First-principles data

At the HISS level, an O vacancy near the interface of SiO2 on Si3N4 (model 2) (4.2 Å into the amorphous SiO2 from interface 1, at a site bonded to 2 Si) (remark: one site in one model; one charge is only metastable; the same calculation in HSE06 missed its lab check) shows an ε(+2/0) − E_VBM, a-Si3N4 of -0.10 eV and an ε(+1/0) − E_VBM, a-Si3N4 of -1.82 eV.